Computed values

HSE06 predicts that a B_i center in low quartz (silica) (net spin 1 μB at charge +2 and 0 μB at charge +1, in a metastable form at charge +2) (remark: one charge is never the lowest (negative U); such values missed their lab check) has a relaxation energy (charge +2, from the geometry of charge +1) of 1.79 eV, a Huang Rhys factor (charge +2, from the geometry of charge +1) of 53, an effective phonon energy (charge +2, along the +2/+1 configuration coordinate) of 29 meV, a relaxation energy (charge +1, from the geometry of charge +2) of 2.40 eV, a Huang Rhys factor (charge +1, from the geometry of charge +2) of 56 and an effective phonon energy (charge +1, along the +2/+1 configuration coordinate) of 39 meV.
r2SCAN predicts that the Sr_Hf–V_O center in monoclinic hafnium oxide (on the O site with 3 Hf neighbours at a mean 2.08 Å, net spin 0 μB at charge +2 and 1 μB at charge +1, in a metastable form at charge +1) (remark: one charge is never the lowest (negative U); such values missed their lab check) has a relaxation energy (charge +2, from the geometry of charge +1) of 1.23 eV, a Huang Rhys factor (charge +2, from the geometry of charge +1) of 41, an effective phonon energy (charge +2, along the +2/+1 configuration coordinate) of 25 meV, a relaxation energy (charge +1, from the geometry of charge +2) of 1.07 eV, a Huang Rhys factor (charge +1, from the geometry of charge +2) of 33 and an effective phonon energy (charge +1, along the +2/+1 configuration coordinate) of 27 meV.
r2SCAN gives a N_O center in tetragonal rutile tin dioxide (net spin 1 μB at charge +4 and 2 μB at charge +3, in a metastable form at charge +3) (remark: it has rearranged away from the named sites; the same atoms are lower as another defect; one charge is never the lowest (negative U); from an extrapolated curve; such values missed their lab check) a relaxation energy (charge +3, from the geometry of charge +4) of 0.41 eV and a Huang Rhys factor (charge +3, from the geometry of charge +4) of 13.
r2SCAN gives Zr on C's site in C (Fd-3m) (net spin 0 μB at charge 0 and 1 μB at charge -1) (remark: such values missed their lab check) a relaxation energy (charge 0, from the geometry of charge -1) of 0.09 eV, a Huang Rhys factor (charge 0, from the geometry of charge -1) of 3.6, an effective phonon energy (charge 0, along the 0/-1 configuration coordinate) of 26 meV and an effective phonon energy (charge -1, along the 0/-1 configuration coordinate) of 23 meV.
r2SCAN predicts that the B_Ge–S_Ge center in diamond-cubic germanium (Fd-3m) (net spin 0 μB at charge +1 and 1 μB at charge 0) (remark: such values missed their lab check) has a relaxation energy (charge +1, from the geometry of charge 0) of 0.18 eV, a Huang Rhys factor (charge +1, from the geometry of charge 0) of 13, an effective phonon energy (charge +1, along the +1/0 configuration coordinate) of 14 meV, a relaxation energy (charge 0, from the geometry of charge +1) of 0.04 eV, a Huang Rhys factor (charge 0, from the geometry of charge +1) of 3.3 and an effective phonon energy (charge 0, along the +1/0 configuration coordinate) of 11 meV.
DD-r2SCAN predicts that a V_O center in wurtzite beryllium oxide (net spin 0 μB at charge 0 and 1 μB at charge -1) (remark: one charge is never the lowest (negative U); such values missed their lab check) has a relaxation energy (charge 0, from the geometry of charge -1) of 1.75 eV, a Huang Rhys factor (charge 0, from the geometry of charge -1) of 20, an effective phonon energy (charge 0, along the 0/-1 configuration coordinate) of 80 meV, a relaxation energy (charge -1, from the geometry of charge 0) of 1.55 eV, a Huang Rhys factor (charge -1, from the geometry of charge 0) of 18 and an effective phonon energy (charge -1, along the 0/-1 configuration coordinate) of 77 meV.
r2SCAN gives a B_C center in 3C-silicon carbide (F-43m) (net spin 2 μB at charge +1 and 1 μB at charge 0) (remark: one charge would lose its carrier to a band; from an extrapolated curve; such values missed their lab check) a relaxation energy (charge +1, from the geometry of charge 0) of 0.13 eV and a Huang Rhys factor (charge +1, from the geometry of charge 0) of 1.9.
DD-r2SCAN predicts that Li on Ga's site next to interstitial F in wurtzite GaN (P63mc) (net spin 1 μB at charge 0 and 0 μB at charge -1) (remark: the same atoms are lower as another defect; such values missed their lab check) has a relaxation energy (charge 0, from the geometry of charge -1) of 0.72 eV, a Huang Rhys factor (charge 0, from the geometry of charge -1) of 18, an effective phonon energy (charge 0, along the 0/-1 configuration coordinate) of 34 meV, a relaxation energy (charge -1, from the geometry of charge 0) of 0.81 eV, a Huang Rhys factor (charge -1, from the geometry of charge 0) of 19 and an effective phonon energy (charge -1, along the 0/-1 configuration coordinate) of 39 meV.
HISS predicts that a Tc_Si center in beta-silicon nitride (P6_3/m) (net spin 2 μB at charge -5 and 1 μB at charge -6) (remark: an unsure charge correction; such values missed their lab check) has a relaxation energy (charge -5, from the geometry of charge -6) of 0.79 eV, a Huang Rhys factor (charge -5, from the geometry of charge -6) of 13, an effective phonon energy (charge -5, along the -5/-6 configuration coordinate) of 53 meV, a relaxation energy (charge -6, from the geometry of charge -5) of 0.80 eV, a Huang Rhys factor (charge -6, from the geometry of charge -5) of 12 and an effective phonon energy (charge -6, along the -5/-6 configuration coordinate) of 55 meV.
HSE06 gives the V_Ge–H_i center in zinc-blende Si0.5Ge0.5 (F-43m) (an ordered alloy, net spin 1 μB at charge 0 and 0 μB at charge -1) (remark: the same atoms are lower as another defect; the spin is unsure; from an extrapolated curve; such values missed their lab check) a relaxation energy (charge 0, from the geometry of charge -1) of 0.26 eV and a Huang Rhys factor (charge 0, from the geometry of charge -1) of 20.
HISS gives the Au_Si–B_Si center in c-silicon (net spin 1 μB at charge +1 and 2 μB at charge 0) (remark: the spin is unsure; such values missed their lab check) a relaxation energy (charge +1, from the geometry of charge 0) of 0.11 eV, a Huang Rhys factor (charge +1, from the geometry of charge 0) of 5.1, an effective phonon energy (charge +1, along the +1/0 configuration coordinate) of 21 meV, a relaxation energy (charge 0, from the geometry of charge +1) of 0.11 eV, a Huang Rhys factor (charge 0, from the geometry of charge +1) of 5.1 and an effective phonon energy (charge 0, along the +1/0 configuration coordinate) of 21 meV.
r2SCAN+rVV10 with HSE06 band edges predicts that interstitial Pd in Al4Sb3As (P-43m) (an ordered alloy) (remark: a lower state may be missing; unreliable, as a larger cell changes the relaxation energy greatly) has a relaxation energy (electron capture at charge +1) of 0.24 eV.